First-principles data

r2SCAN predicts that La₃Ni₂Cu₂Si₄ in Immm has a bare Drude plasma energy of 3.23 eV, a minimum unscreened plasma energy over polarizations of 2.62 eV, a lowest plasmon energy of 14.28 eV, a total solar absorptance of an opaque surface of 49 %, a visible transmittance T_vis at a film thickness of 10 nm of 36 % and a bandwidth of hyperbolic dispersion of 0.00 eV. r2SCAN predicts that Mg₆Cu₁₆Si₇ in Fm3̄m has a bare Drude plasma energy of 4.54 eV, a lowest plasmon energy of 17.45 eV, a total solar absorptance of an opaque surface of 37 %, a visible transmittance T_vis at a film thickness of 10 nm of 19 % and an average interband contribution to Im(ε) in the 800–2500 nm range of 39. r2SCAN gives MgPdZn2Ga in Cmcm a bare Drude plasma energy of 6.30 eV, a minimum unscreened plasma energy over polarizations of 5.76 eV, a lowest plasmon energy of 13.67 eV, a plasmonic quality factor −ε1/ε2 at 633 nm of 0.27, a total solar absorptance of an opaque surface of 30 % and a visible transmittance T_vis at a film thickness of 10 nm of 17 %. r2SCAN gives Ba2Au3Zn4Bi in P-4m2 a bare Drude plasma energy of 3.41 eV, a minimum unscreened plasma energy over polarizations of 1.66 eV, a lowest plasmon energy of 10.40 eV, a plasmonic quality factor −ε1/ε2 at 633 nm of 0.22, a total solar absorptance of an opaque surface of 38 % and a visible transmittance T_vis at a film thickness of 10 nm of 25 %. r2SCAN+rVV10 gives La₆As₃P₂Te in C2/m a bare Drude plasma energy of 2.77 eV, a minimum unscreened plasma energy over polarizations of 2.64 eV, a lowest plasmon energy of 0.85 eV, a width of the transparency window above the plasmon of 0.39 eV, a total solar absorptance of an opaque surface of 67 % and a visible transmittance T_vis at a film thickness of 10 nm of 47 %. r2SCAN predicts that BaAg₉In₂ in R3̄m has a bare Drude plasma energy of 4.36 eV, a minimum unscreened plasma energy over polarizations of 4.10 eV, a lowest plasmon energy of 8.36 eV, a plasmonic quality factor −ε1/ε2 at 633 nm of 1.5, a total solar absorptance of an opaque surface of 25 % and a visible transmittance T_vis at a film thickness of 10 nm of 37 %. r2SCAN gives CaAu₂Sn in Fm3̄m a bare Drude plasma energy of 6.12 eV, a lowest plasmon energy of 11.64 eV, a plasmonic quality factor −ε1/ε2 at 633 nm of 2.1, a total solar absorptance of an opaque surface of 23 %, a visible transmittance T_vis at a film thickness of 10 nm of 34 % and an average interband contribution to Im(ε) in the 800–2500 nm range of 56. r2SCAN predicts that Zr₅NbRu₄ in P4/mmm has a bare Drude plasma energy of 4.37 eV, a minimum unscreened plasma energy over polarizations of 3.32 eV, a lowest plasmon energy of 11.44 eV, a total solar absorptance of an opaque surface of 41 %, a visible transmittance T_vis at a film thickness of 10 nm of 21 % and a bandwidth of hyperbolic dispersion of 0.00 eV. r2SCAN predicts that β-MoB₂ in R3̄m has a bare Drude plasma energy of 6.28 eV, a minimum unscreened plasma energy over polarizations of 5.58 eV, a plasmonic quality factor −ε1/ε2 at 633 nm of 0.03, a total solar absorptance of an opaque surface of 43 %, a visible transmittance T_vis at a film thickness of 10 nm of 28 % and a bandwidth of hyperbolic dispersion of 0.00 eV. r2SCAN+rVV10 gives Sr₂RhN in P4/mmm a bare Drude plasma energy of 4.07 eV, a minimum unscreened plasma energy over polarizations of 1.70 eV, a lowest plasmon energy of 5.34 eV, a total solar absorptance of an opaque surface of 50 %, a visible transmittance T_vis at a film thickness of 10 nm of 45 % and a bandwidth of hyperbolic dispersion of 0.00 eV. r2SCAN predicts that NaZrS₂ in R3̄m has a bare Drude plasma energy of 3.93 eV, a minimum unscreened plasma energy over polarizations of 1.28 eV, a lowest plasmon energy of 1.81 eV, an interband threshold energy Eib of 2.59 eV, a width of the transparency window above the plasmon of 0.78 eV and a total solar absorptance of an opaque surface of 60 %. r2SCAN predicts that Ta₃Mo₂Pt in P4/mmm has a bare Drude plasma energy of 4.65 eV, a minimum unscreened plasma energy over polarizations of 4.59 eV, a lowest plasmon energy of 15.08 eV, a total solar absorptance of an opaque surface of 38 %, a visible transmittance T_vis at a film thickness of 10 nm of 12 % and a bandwidth of hyperbolic dispersion of 0.00 eV. r2SCAN gives Ca3Au3Al8 in C2/m a bare Drude plasma energy of 4.09 eV, a minimum unscreened plasma energy over polarizations of 3.33 eV, a lowest plasmon energy of 13.60 eV, a plasmonic quality factor −ε1/ε2 at 633 nm of 0.17, a total solar absorptance of an opaque surface of 37 % and a visible transmittance T_vis at a film thickness of 10 nm of 20 %. r2SCAN predicts that CaMg₂Rh₂ in P4/mbm has a bare Drude plasma energy of 3.57 eV, a minimum unscreened plasma energy over polarizations of 2.95 eV, a lowest plasmon energy of 6.59 eV, a plasmonic quality factor −ε1/ε2 at 633 nm of 0.05, a total solar absorptance of an opaque surface of 44 % and a visible transmittance T_vis at a film thickness of 10 nm of 29 %. r2SCAN gives NbIr in P4/mmm a bare Drude plasma energy of 7.92 eV, a minimum unscreened plasma energy over polarizations of 7.83 eV, a lowest plasmon energy of 13.32 eV, a total solar absorptance of an opaque surface of 36 %, a visible transmittance T_vis at a film thickness of 10 nm of 13 % and a bandwidth of hyperbolic dispersion of 0.00 eV. r2SCAN+rVV10 gives TaSe3 in Pmmn a bare Drude plasma energy of 3.38 eV, a minimum unscreened plasma energy over polarizations of 0.79 eV, a lowest plasmon energy of 20.65 eV, a total solar absorptance of an opaque surface of 61 %, a visible transmittance T_vis at a film thickness of 10 nm of 41 % and a bandwidth of hyperbolic dispersion of 0.64 eV. r2SCAN predicts that LaMg₈Al₄ in I4/mmm has a bare Drude plasma energy of 4.83 eV, a minimum unscreened plasma energy over polarizations of 3.98 eV, a lowest plasmon energy of 12.12 eV, a plasmonic quality factor −ε1/ε2 at 633 nm of 0.84, a total solar absorptance of an opaque surface of 24 % and a visible transmittance T_vis at a film thickness of 10 nm of 16 %. r2SCAN predicts that MgIr4B4 in P42/n has a bare Drude plasma energy of 3.03 eV, a minimum unscreened plasma energy over polarizations of 2.12 eV, a lowest plasmon energy of 23.83 eV, a total solar absorptance of an opaque surface of 54 %, a visible transmittance T_vis at a film thickness of 10 nm of 30 % and a bandwidth of hyperbolic dispersion of 0.13 eV. r2SCAN gives CaScCo₄ in F4̄3m a bare Drude plasma energy of 3.89 eV, a lowest plasmon energy of 8.90 eV, a plasmonic quality factor −ε1/ε2 at 633 nm of 0.33, a total solar absorptance of an opaque surface of 37 %, a visible transmittance T_vis at a film thickness of 10 nm of 22 % and an average interband contribution to Im(ε) in the 800–2500 nm range of 44. r2SCAN gives Pt₆Al₂B in Fm3̄m a bare Drude plasma energy of 3.53 eV, a lowest plasmon energy of 16.21 eV, a total solar absorptance of an opaque surface of 43 %, a visible transmittance T_vis at a film thickness of 10 nm of 13 % and an average interband contribution to Im(ε) in the 800–2500 nm range of 15. r2SCAN gives W3Mn in Pm-3n a bare Drude plasma energy of 2.41 eV, a plasmonic quality factor −ε1/ε2 at 633 nm of 0.15, a total solar absorptance of an opaque surface of 35 %, a visible transmittance T_vis at a film thickness of 10 nm of 14 % and an average interband contribution to Im(ε) in the 800–2500 nm range of 68. r2SCAN gives Sr₂CaRh₄As₃ in P4̄m2 a bare Drude plasma energy of 2.59 eV, a minimum unscreened plasma energy over polarizations of 2.41 eV, a lowest plasmon energy of 14.48 eV, a total solar absorptance of an opaque surface of 51 %, a visible transmittance T_vis at a film thickness of 10 nm of 33 % and a bandwidth of hyperbolic dispersion of 0.00 eV. r2SCAN predicts that Mg2Ir3Zn3 in Amm2 has a bare Drude plasma energy of 3.84 eV, a minimum unscreened plasma energy over polarizations of 3.17 eV, a lowest plasmon energy of 15.27 eV, a plasmonic quality factor −ε1/ε2 at 633 nm of 0.36, a total solar absorptance of an opaque surface of 41 % and a visible transmittance T_vis at a film thickness of 10 nm of 33 %. r2SCAN gives YScRh in P6̄2m a bare Drude plasma energy of 2.71 eV, a minimum unscreened plasma energy over polarizations of 2.25 eV, a lowest plasmon energy of 8.09 eV, a total solar absorptance of an opaque surface of 48 %, a visible transmittance T_vis at a film thickness of 10 nm of 29 % and a bandwidth of hyperbolic dispersion of 0.00 eV.